Simulation summary

Task: estimate the r2SCAN result for NbNi9In2 (No. 123).
Answer: electric field gradient (EFG) Vzz at niobium nuclei 1.75 ×10²¹ V/m², ηQ(Nb) 0.00, Nb quadrupolar coupling magnitude 13.6 MHz, highest nuclear quadrupole resonance frequency of niobium 2.26 MHz, electric field gradient (EFG) Vzz at indium nuclei 0.46 ×10²¹ V/m² and ηQ(In) 0.00

Task: estimate the r2SCAN result for Fe2CoSi (P4mm).
Answer: volume per atom 10.9 Å³ per atom

Task: estimate the r²SCAN+U result for K2ZnPu3O12 (P-1).
Answer: E_hull 132 meV/atom and density 5.74 g/cm3

Task: estimate the r²SCAN+rVV10 result for AuV2Te6 (No. 12).
Answer: ΔEf -0.33 eV/atom